crystal & symmetry & system & functional & remark & substitution energy [eV] \\
\hline
P$_2$Se & No. 11 & substitutional Pb on the P site (next to 3 P), sublattice concentration 1/16 & vdW-DF & doubtful: it includes the strain energy of another functional's geometry & 0.42 \\
HfNiAuAl & No. 164 & substitutional Sc on the Hf site, sublattice concentration 1/8 & r2SCAN & - & -0.45 \\
MgPbSe$_2$ & No. 160 & substitutional Al on the Mg site, sublattice concentration 1/7 & PBEsol & - & 1.18 \\
V$_6$PdSb & No. 200 & substitutional Au on the Pd site, sublattice concentration 1/4 & r2SCAN & doubtful: it includes the strain energy of another functional's geometry & 0.05 \\
MgPb$_2$Sn$_2$S$_5$ & No. 160 & substitutional Se on the S site (site 3 of 5), sublattice concentration 1/15 & r²SCAN+rVV10 & - & 0.24 \\
ordered Cd$_{0.5}$Hg$_{0.5}$S$_{0.25}$Te$_{0.75}$ & No. 25 & substitutional Se on the Te site (site 1 of 3), sublattice concentration 1/12 & PBEsol & - & -0.23 \\
In3Al2As5 & I-4m2 & Ge substituting for In (site 2 of 2), 1 in 9 & r2SCAN & - & 1.52 \\
In$_3$S$_4$ & No. 2 & substitutional P on the S site (5-fold site), sublattice concentration 1/20 & PBEsol & - & 0.76 \\
V2Ir3Al & P4/mmm & Ge substituting for Al, 1 in 4 & BEEF-vdW & - & 1.66 \\
MgZr2 & C2/m & Hf substituting for Zr, 1 in 24 & PBEsol & - & 0.01 \\
ordered GaP$_{0.125}$As$_{0.625}$Sb$_{0.25}$ & No. 25 & substitutional Ge on the As site (site 2 of 3), sublattice concentration 1/10 & r2SCAN & - & 1.25 \\
ordered Ga$_{0.25}$Al$_{0.75}$Sb & No. 38 & substitutional As on the Sb site (next to 4 Al), sublattice concentration 1/16 & WC & doubtful: it includes the strain energy of another functional's geometry & -0.52 \\
AlN & R3m & As substituting for N (site 2 of 5), 1 in 35 & r2SCAN & doubtful: two programs disagree under PBEsol & 5.45 \\
ZrSiC$_2$ & No. 156 & substitutional In on the Zr site, sublattice concentration 1/9 & r²SCAN-L & - & 2.79 \\
Rh2Pd & I4/mmm & Cu substituting for Rh, 1 in 18 & r2SCAN & - & 0.04 \\
lithium niobate-type magnesium titanium trioxide & - & substitutional Sr on the Ti site, sublattice concentration 1/8 & PET-OMat-S+D3(BJ) (machine-learned potential) & - & 6.63 \\
HfNb$_6$MoN$_8$ & No. 25 & substitutional Ta on the Nb site (site 3 of 6), sublattice concentration 1/12 & SevenNet-0 (machine-learned potential) & - & -0.36 \\
ordered CaPd$_2$Sn$_{0.5}$Ge$_{1.5}$ & No. 115 & substitutional As on the Ge site (4-fold site), sublattice concentration 1/12 & MACE-MPA-0 (machine-learned potential) & - & -0.08 \\
ordered Ge$_{0.2}$Si$_{0.8}$ & No. 88 & substitutional As on the Ge site, sublattice concentration 1/8 & r²SCAN+SOC & - & 0.53 \\
trigermanium tetranitride (Ge$_3$N$_4$) & No. 159 & substitutional Mn on the Ge site (site 2 of 2), sublattice concentration 1/12 & LDA & doubtful: it includes the strain energy of another functional's geometry & 1.41 \\
Zr$_5$InPb$_3$ & No. 193 & substitutional Mo on the Zr site (7-fold site), sublattice concentration 1/20 & HSE06 & - & 2.20 \\
Y$_5$Ge$_3$C & No. 193 & substitutional Zn on the Ge site, sublattice concentration 1/12 & PBEsol & - & 1.28 \\
Hf$_3$VS$_8$ & No. 10 & substitutional Nb on the Hf site (site 1 of 3), sublattice concentration 1/6 & TM & doubtful: it includes the strain energy of another functional's geometry & 1.79 \\
A15 Mo$_3$Pt & - & substitutional Fe on the Pt site, sublattice concentration 1/8 & PET-OMat-S (machine-learned potential) & - & 0.96 \\
CuAlTe2 & I-42d & Ir substituting for Cu, 1 in 8 & HSE06 & doubtful: it includes the strain energy of another functional's geometry & 2.81 \\
Zr$_4$InN$_3$ & No. 194 & substitutional O on the N site (site 2 of 2), sublattice concentration 1/18 & r2SCAN & - & -1.07 \\
InGaAlSb$_3$ & No. 38 & substitutional Ge on the Al site, sublattice concentration 1/4 & AM05 & doubtful: it includes the strain energy of another functional's geometry & 0.20 \\
BaAg$_3$Sn & No. 107 & substitutional Cd on the Ag site (5-fold site), sublattice concentration 1/15 & PBEsol & - & -0.30 \\
cadmium monoxide (CdO) & No. 156 & substitutional Al on the Cd site (site 2 of 6), sublattice concentration 1/24 & SevenNet-l3i5 (machine-learned potential) & - & -4.51 \\
MgGa2 & I4/mmm & Al substituting for Mg, 1 in 9 & r2SCAN & - & 0.41 \\
L12 Ni$_3$Fe & - & substitutional Na on the Ni site, sublattice concentration 1/24 & LDA & doubtful: it includes the strain energy of another functional's geometry & 2.83 \\
NiAl$_2$ & No. 139 & substitutional Zn on the Al site (10-fold site), sublattice concentration 1/20 & MACE-MPA-0 (machine-learned potential) & - & 0.84 \\